{"compound": "Fm-3m Al(111) on P21/c Ba2Bi2O5(100)", "method": "r2SCAN+rVV10", "remark": "this method failed a lab check: work of separation", "work of separation [J/m²]": 1.14}
{"compound": "monolayer SnS2 on 1T-TaSe2", "method": "r2SCAN+rVV10 with HSE06 band edges", "remark": "this method failed a lab check: a barrier's change between two contacts, against spectra", "electron barrier [eV]": 0.297, "hole barrier [eV]": 2.167}
{"compound": "silver bromide (100) [Fm-3m] covered by Pt2Si3(10-10) [P63/mmc]", "method": "r2SCAN+rVV10", "shortest distance across [Å]": 2.32, "interface dipole [eV]": -0.52}
{"compound": "Fm-3m SrTe(100) on F-43m CuCl(100)", "method": "r2SCAN+rVV10", "work of separation [J/m²]": 0.58, "shortest distance across [Å]": 2.45, "interface dipole [eV]": -1.00}